| compound | space group | functional | remark | formation enthalpy [eV/atom] |
|---|---|---|---|---|
| YRu3Si2 | P6/mmm | DFT (PBEsol) | - | -0.66 |
| ordered W₀.₅Mo₀.₅Si₂ | P2, monoclinic | r2SCAN meta-GGA | doubtful: it includes the strain energy of another functional's geometry | -0.33 |